DFT results

bare Co(0001), surface Co atom (bonded to 9 Co, and to C of the adsorbate; level with the adsorbate-free surface's top heavy atom) beside reacted PhSH (split into C6H5S (on Co) and H (on Co)), coverage 1.19 per nm² by PBEsol ΔSCF on r²SCAN+rVV10 geometries (remark: its lab check passed, but had no case like this; its calibration, in a metal, may not carry over; other products may be lower; about the mean of a spin-split line) => binding energy of the Co 2p3/2 photoemission line (zero at the Fermi level, calibrated using one measured line) 778.16 eV